crystal  symmetry  method  result
Sr2NiIrGe2  Ibam  r²SCAN+rVV10  avg. Bader vol. (Sr) 25.4 Å^3; avg. Bader vol. (Ni) 14.0 Å^3; avg. Bader vol. (Ir) 21.7 Å^3; avg. Bader vol. (Ge) 29.3 Å^3
hexagonal Ce₃(BO₃)₂Cl₃  P6₃/m, no. 176  r²SCAN+U  O 2p electron count per atom (filled states) 4.8; mean energy of the filled oxygen 2p states measured from the valence band edge -4.45 eV; Cl 3p electron count per atom (filled states) 5.4; mean energy of the filled chlorine 3p states measured from the valence band edge -3.54 eV
rhombohedral Mg₂AlVO₆  R3, no. 146  DFT-r2SCAN  K0 168 GPa
tetragonal PtCu₄Zn₄  I4/mmm, no. 139  DFT-r2SCAN  K0 148 GPa